{"formula": "CH₂NH₂* dissociation to CH₂NH* + H* at the (111) surface of molybdenum", "xc": "rev-vdW-DF2", "remark": "not checked against measurements", "ΔEr (each adsorbed species calculated separately) [eV]": -0.59}
{"formula": "dissociation of adsorbed RuF into adsorbed Ru and F on Ru(0001) with 15.7 preadsorbed Si atoms per nm²", "case": "surface cell area 1.02 nm²", "xc": "RPBE//rev-vdW-DF2", "remark": "this method puts whole depositions too far uphill; the layer is metastable", "ΔEr (each adsorbed species calculated separately) [eV]": 0.09}
{"formula": "non-crystalline SiO₂ with 4.1 surface OH groups per square nanometer", "case": "reaction Mo(CO)6 → Mo(CO)5* + CO at a full inhibitor layer of HCOOH (bound by HCOOH + OH* → CHO2* + H2O; 4.1 per nm²), 1.45 nm² supercell", "xc": "rev-vdW-DF2//r2SCAN+rVV10", "remark": "not checked against measurements; one patch of a glass that a learned potential made; the separated products may be too high; the slab has a lower form", "ΔE, separated reactants → separated products [eV]": 1.06}